DFT results

| Compound | Symmetry | Case | Theory | Remark | Result |
|---|---|---|---|---|---|
| Ru | P6₃/mmc | unsupported 0.95-nm-thick nanosheet with (112̄0) faces, made, 7 monolayers | DFT-r2SCAN | magnetic here, unlike the bulk, perhaps spuriously | relaxed interlayer spacing (layers 1 and 2 from the top) 1.260 Å; relaxed interlayer spacing (layers 2 and 3 from the top) 1.340 Å; relaxed interlayer spacing (layers 3 and 4 from the top) 1.369 Å |
| Mo | Im3̄m | isotropic in-plane tensile strain, (111) orientation, out-of-plane lattice spacing optimized | DFT-r2SCAN | past the first instability in r2SCAN | strain normal to the plane (at 18% biaxial strain) -10.3 %; strain normal to the plane (at 20% biaxial strain) -11.1 %; strain normal to the plane (at 22% biaxial strain) -11.9 %; strain normal to the plane (at 24% biaxial strain) -12.6 % |
| Si₂ adsorbed on Al₃Sc(111) exposing both Al and Sc atoms | - | - | rev-vdW-DF2 | this method missed its lab check | formation energy (against SiH4(g) and H2(g)) -0.15 eV |
| free pair of neutral aluminum and scandium atoms | - | pair energy minus the sum of the isolated-atom energies, lowest state found | scalar-relativistic ωB97M-V | not checked against measurements | interaction energy (1.6 Å apart) 6.689 eV; interaction energy (1.8 Å apart) 3.376 eV; interaction energy (2 Å apart) 1.407 eV; interaction energy (2.2 Å apart) 0.210 eV; interaction energy (2.4 Å apart) -0.505 eV |
| monoclinic (P21/c) HfO2 | - | clamped to the polar phase's (001) plane at 0% biaxial strain, in its own lowest orientation | r²SCAN+rVV10 | - | mean Bader charge of Hf 2.72 e; mean Bader charge of O -1.36 e |
| aqueous [WO2Cl(OH)2(H2O)]⁻ | - | distorted octahedral, singlet | B3LYP-D4/C-PCM with no outer waters | - | O-H bond length of the most positive H 0.972 Å; zero-point energy 150.7 kJ/mol; coordination number of W 6 |
| OH-terminated amorphous Al₂O₃ (7.2 OH nm⁻²) | - | reaction O-H* + Mo(NMe2)4 → O-Mo(NMe2)3* + HNMe2 (Mo(NMe2)4 = tetrakis(dimethylamido)molybdenum), slab cell with a surface area of 1.11 nm² | HSE06-D3(BJ)//r²SCAN+rVV10 | r2SCAN+rVV10 missed its lab check on barriers; a lower path may exist; a structure isn't fully relaxed; one patch of a glass that a learned potential made; the slab has a lower form | transition-state energy (relative to the separated reactants) -1.02 eV |
| TaN | P-6m2 | free-standing 0.75 nm diameter [2-1-10] nanowire, 12 atoms per repeat, as Ta6N6 | DFT-r2SCAN | not checked against measurements; magnetic here, unlike the bulk, perhaps spuriously | excess energy over the bulk crystal (0 K) 1.235 eV/atom; excess energy per nominal surface area (0 K) 3.44 J/m² |
| shorted FeCAP made of (001)-oriented Pca21 Hf₀.₅Zr₀.₅O₂ and (111)-oriented, titanium-terminated TiN electrodes | - | 8 cation planes thick, ordered alloy, at -2% biaxial strain, rock-salt TiN strained to fit the film, abrupt single-domain model, polarization counted from cubic fluorite | RPBE on r²SCAN+rVV10 geometries | the same calculation in HSE06 missed its lab check | electron barrier (interface that the polarization points away from) 0.89 eV; electron barrier (interface that the polarization points toward) 0.53 eV; hole barrier (interface that the polarization points away from) 3.28 eV; hole barrier (interface that the polarization points toward) 3.64 eV |
| heterophase boundary joining fcc Rh(111) to C2/m-structured CuAl(010) | - | stacking from bottom to top, 11:1 coincidence cell, strain ≤ 2.4%, close-packed rows rotated by 5° from one crystal to the next | DFT-r2SCAN | an idealized interface; a lower structure may exist | interlayer spacing (between the lower Rh and the upper CuAl) 2.07 Å; shortest Rh-Al distance (between the lower Rh and the upper CuAl) 2.43 Å; shortest Rh-Cu distance (between the lower Rh and the upper CuAl) 2.60 Å |
| zinc-blende AlP | F-43m | Mo on Al's site, charge +1, 2 unpaired electrons, no free-carrier scattering, 1e20 defects/cm³ | HSE06 (partly with r²SCAN force constants) + T-matrix and Boltzmann transport | the same calculation in r2SCAN missed its lab check on dopants that give free carriers; leaves out scattering by the defect's spin or reorientation | mean phonon-defect scattering rate from the mass change alone (1 THz) 0.26 ns⁻¹; mean phonon-defect scattering rate from the mass change alone (1.5 THz) 1.9 ns⁻¹; mean phonon-defect scattering rate from the mass change alone (2 THz) 11 ns⁻¹; mean phonon-defect scattering rate from the mass change alone (3 THz) 190 ns⁻¹; mean phonon-defect scattering rate from the mass change alone (4 THz) 72 ns⁻¹; mean phonon-defect scattering rate from the mass change alone (6 THz) 49 ns⁻¹ |
| bare Cu(111) surface | - | reaction [I]* + Ru(EtCp)2 → EtCp* + [I]Ru(EtCp) (Ru(EtCp)2 = bis(ethylcyclopentadienyl)ruthenium) at a full inhibitor layer of iodoethane (bound by EtI → C2H5* + I*; 2.7 per nm²), slab cell with a surface area of 1.48 nm² | r²SCAN+rVV10 | not checked against measurements | reaction energy (from the separated reactants to the separated products) 3.25 eV |